| crystal | space group | case | functional | remark | result |
|---|---|---|---|---|---|
| hexagonal La2O3 | P-3m1 | La-site Al adjacent to interstitial O, energetically preferred configuration in each charge state | HSE06 | the supercell may bias an open shell's anisotropy; it may have changed its form; not checked against measurements | formation energy at +2% (001) biaxial strain relative to the unstrained crystal, charge state +1, Fermi level at the valence band maximum 321 meV |
| C54 TiSi2 | Fddd | Be on Ti's site | PBEsol | it may have changed its form; not checked against measurements | change in defect formation energy at +2% biaxial strain in the (001) plane 53 meV |